{"formula": "dissociative electron capture by gaseous CFCl₂I to give CCl₂I + F⁻", "xc": "r2SCAN-D4//ωB97X-D3(BJ)", "remark": "not checked against measurements", "thermochemical reaction threshold ΔE(0 K) [eV]": 0.99}
{"formula": "nickel adatom on molybdenum (110)", "xc": "transition-state theory on RPBE with r2SCAN+rVV10's prefactor", "remark": "the same calculation in r2SCAN+rVV10 missed its lab check on barriers", "single-path hopping rate in the most favorable direction at 25 °C [s⁻¹]": 530000, "single-path hopping rate in the most favorable direction at 100 °C [s⁻¹]": 1e+07, "single-path hopping rate in the most favorable direction at 250 °C [s⁻¹]": 3.1e+08, "single-path hopping rate in the most favorable direction at 400 °C [s⁻¹]": 2e+09}
{"formula": "Ba-doped polar orthorhombic HfO₂ (Pca2₁) with Ba on 3.12% of cation sites and charge-compensating vacancies on 1.56% of O sites", "case": "uniform cation-plane-crossing switching path through Pbcm (oxygen crosses), (111) film, ε_biax = +2%, one quasirandom Hf₃₁BaO₆₃ cell", "xc": "GGA-PBEsol", "remark": "not checked against measurements", "polarization switching barrier [meV per formula unit]": 166.8, "relative energy of the reversed state (initial state = 0, dopants not redistributed) [meV per formula unit]": 1.6, "half the switched polarization along c [μC/cm²]": 68.7}
{"formula": "hydroxylated monoclinic HfO₂(1̄11) slab carrying 2.3 terminal OH groups, 2.3 bridging OH groups and 2.3 H₂O molecules per square nanometer", "case": "band of the bend of OH bonded to Hf (3 modes per cell), A_cell = 1.3 nm²", "xc": "GGA-PBEsol", "remark": "not checked against measurements; rough, from few k-points", "per-cell infrared absorption intensity summed over x and y in the surface plane [km/mol]": 330}